Calculated properties

Crystal & Symmetry & Method & Mean atomic volume [A^3/atom] \\
\hline
Pb1 S2 Y1 & P4/mmm, No. 123 & PET-OMAD-S (machine-learned potential) & 23.0 \\
WC-type molybdenum monocarbide & - & r²SCAN & 10.3 \\